formula  space group  case  functional  remark  result
a free-standing (010) film of 6 cation layers cut from polar orthorhombic (Pca21) HfO2  -  polar axis c, bare  HSE06 on r²SCAN+rVV10 geometries  not checked against measurements  surface energy γ (mean of both faces) 1.93 J m-2; energy difference E − Em (m: bulk monoclinic P21/c phase) 600.4 meV per cation; ΔE_bulk of the parent phase relative to the m-phase (P21/c) 72.4 meV per cation; magnitude of the vacuum-level offset between the two faces 0.00 eV
a free-standing (-101) film of 8 cation layers cut from monoclinic (P21/c) Hf0.5Zr0.5O2  -  Hf and Zr in alternate planes, with 3 × (O replaced by NH) on each face per 35 Å² cell  HSE06 on r²SCAN+rVV10 geometries  not checked against measurements  surface energy γ (mean of both faces, relative to the crystal and free NH3 and H2O at 0 K) 2.67 J m-2; energy with respect to the bulk monoclinic (P21/c) phase and isolated NH3 and H2O molecules at 0 K 730.7 meV per cation; formation energy per NH replacing one O of the pristine slab, using NH3 and producing H2O (negative if favorable) 0.920 eV
substrate-free ZrO2 film with a thickness of 8 cation layers, cut parallel to the (101) plane of the polar Pca21 crystal  -  polar axis c, with 1 × (OH⁻ added on the positive face and H⁺ added on the negative face) per 37 Å² cell  r²SCAN on r²SCAN+rVV10 geometries  not checked against measurements  surface energy γ (mean of both faces, relative to the crystal and free H2O at 0 K) 1.20 J m-2; relative energy ΔE taking the bulk m-phase (P21/c) and isolated H2O at 0 K as zero 397.3 meV per cation; ΔE_bulk of the parent phase relative to the m-phase (P21/c) 50.0 meV per cation; E_ads per charge pair put on the faces of the bare film by taking up H2O (negative if favourable) -3.243 eV
I41/amd TiO2 (anatase) as a freestanding (112) slab 6 cation layers thick  -  with 1 × (O added as a peroxide) on each face per 29 Å² cell  r²SCAN+rVV10  not checked against measurements  surface energy γ (mean of both faces, relative to the crystal and free O2 at 0 K) 1.35 J m-2; oxygen adsorption energy E_ads per adatom in the peroxo configuration, with respect to the clean film and O2 (exothermic if negative) 0.305 eV; magnitude of the vacuum-level offset between the two faces 0.01 eV; change in ionization potential relative to the bare film (from the bulk VBM, averaged over both surfaces) 0.08 eV
free-standing (01-12)-cut membrane of corundum-structured Al2O3 (R-3c) comprising 8 cationic layers  -  indexed on a 4.8 × 4.8 × 13.0 Å cell, with 1 H2O taken up on each face per 24 Å² cell  r²SCAN on r²SCAN+rVV10 geometries  the same calculation in r2SCAN+rVV10 missed its lab check  surface energy γ (mean of both faces, relative to the crystal and free H2O at 0 K) 0.86 J m-2; integral adsorption energy per H2O, starting from the uncovered film (negative for exothermic uptake) -1.655 eV
a free-standing (10-10) film of 4 cation layers cut from wurtzite (P63mc) GaN  -  bare  PBEsol on r²SCAN+rVV10 geometries  not checked against measurements  surface energy γ (mean of both faces) 1.77 J m-2; energy relative to bulk wurtzite (P63mc) 455.4 meV per cation; magnitude of the vacuum-level offset between the two faces 0.00 eV
Ru  P63/mmc  (01-16) surface, unreconstructed, vicinal to (0001)  GGA-PBEsol  not checked against measurements  surface energy γ 3.41 J m-2
free-standing α-PbO2-type (Pbcn) SnO2(001) slab with 6 cation layers  -  indexed on a 4.7 × 5.7 × 5.2 Å cell, bare  r²SCAN on r²SCAN+rVV10 geometries  not checked against measurements  surface energy γ (mean of both faces) 1.72 J m-2; energy relative to bulk rutile (P42/mnm) 533.3 meV per cation; parent-crystal energy referenced to the bulk P42/mnm rutile phase 50.4 meV per cation; magnitude of the vacuum-level offset between the two faces 0.00 eV
a free-standing (0001) film of 6 cation layers cut from wurtzite (P63mc) AlN  -  2×2 cell, with 3 × (Cl⁻ added on the positive face and H⁺ added on the negative face) per 33 Å² cell  r²SCAN+rVV10  not checked against measurements  surface energy γ (mean of both faces, relative to the crystal and free HCl at 0 K) 0.14 J m-2; energy relative to bulk wurtzite (P63mc) and isolated HCl at 0 K 24.2 meV per cation; E_ads per charge pair put on the faces of the bare film by taking up HCl (negative if favourable) -5.356 eV
(100)-oriented freestanding β-Ga2O3 (C2/m) film 8 cation layers thick  -  indexed on a 12.2 × 3.0 × 5.8 Å cell, bare  LDA on r²SCAN+rVV10 geometries  not checked against measurements  surface energy γ (mean of both faces) 0.77 J m-2; energy relative to the bulk β (C2/m) phase 106.4 meV per cation; magnitude of the vacuum-level offset between the two faces 0.00 eV
(210)-oriented cobalt monosilicide surface  P2_13  outer planes as cut: CoSi/CoSi/CoSi/Si at depths of 0.0/1.4/1.6/1.7 Å  RPBE//rev-vdW-DF2  not checked against measurements  surface energy γ 2.42 J m-2
(10-10) slab in vacuum with 6 cation layers cleaved from bulk wurtzite ZnO (space group P6_3mc)  -  at +2% biaxial strain, bare  LDA on r²SCAN+rVV10 geometries  not checked against measurements  surface energy γ (mean of both faces, relative to the equally strained crystal) 1.04 J m-2; energy relative to the bulk wurtzite (P63mc) phase without strain 210.7 meV per cation; energy of the equally strained crystal that it was cut from relative to the bulk wurtzite (P63mc) phase without strain 22.3 meV per cation; magnitude of the vacuum-level offset between the two faces 0.01 eV
(375)-oriented cobalt disilicide surface  -  fluorite structure, unreconstructed, terrace ending in a whole Si-Co-Si layer, vicinal to (111), lowest-energy edge termination in PBEsol at midway chemical potentials, whose least coordinated atom is Si with 5 neighbours, with 1 more Si atom per period than the crystal and its terraces would have  RPBE on rescaled PBEsol geometries  not checked against measurements  surface energy γ (chemical potentials midway between the pure elements' limits) 1.57 J m-2
(130)-oriented zirconium disilicide surface  Cmcm  outer planes as cut: Si/Zr/Si/Si at depths of 0.0/0.2/0.3/1.2 Å, axes: 3.7 × 14.8 × 3.7 Å  r²SCAN+rVV10//rev-vdW-DF2  not checked against measurements  surface energy γ 1.78 J m-2
Pd2Si  P-62m  (0001) surface, outer planes as cut: Pd3Si/Pd3Si2/Pd3Si/Pd3Si2 at depths of 0.0/1.7/3.5/5.2 Å  r²SCAN+rVV10//rev-vdW-DF2  not checked against measurements  surface energy γ (at mid-range chemical potentials) 2.01 J m-2
(111)-oriented titanium disilicide surface  Fddd  outer planes as cut: Si/Si/Si/Ti at depths of 0.0/0.3/1.2/1.5 Å, axes: 4.8 × 8.3 × 8.5 Å  rev-vdW-DF2  not checked against measurements  surface energy γ (at mid-range chemical potentials) 2.04 J m-2; surface energy γ (Si-poor limit) 2.07 J m-2; surface energy γ (Si-rich limit) 2.01 J m-2
molybdenum  Im-3m  (3 2 -1)-oriented surface, unreconstructed, vicinal to (110)  GGA-PBEsol  not checked against measurements  surface energy γ 3.36 J m-2
(401)-oriented ruthenium monoaluminide surface  Pm-3m  unreconstructed, vicinal to Al-ended (100), second lowest-energy edge termination in PBEsol at midway chemical potentials, whose least coordinated atom is Al with 8 neighbours, with 0.5 fewer Al atoms per period than the crystal and its terraces would have  LDA on rescaled PBEsol geometries  not checked against measurements  surface energy γ (chemical potentials midway between the pure elements' limits) 1.88 J m-2
a free-standing (110) film of 4 cation layers cut from rutile (P42/mnm) GeO2  -  2×1 cell, with 1 H2O taken up on each face per 36 Å² cell  r²SCAN on r²SCAN+rVV10 geometries  the same calculation in r2SCAN+rVV10 missed its lab check  surface energy γ (mean of both faces, relative to the crystal and free H2O at 0 K) 0.53 J m-2; integral adsorption energy per H2O, starting from the uncovered film (negative for exothermic uptake) -1.412 eV
(110)-oriented pentamolybdenum trisilicide surface  I4/mcm  outer planes as cut: Mo2/Mo2Si2/Mo2/Si at depths of 0.0/1.4/2.7/3.6 Å, axes: 9.7 × 9.7 × 4.9 Å  optB88-vdW//rev-vdW-DF2  not checked against measurements  surface energy γ (at mid-range chemical potentials) 3.07 J m-2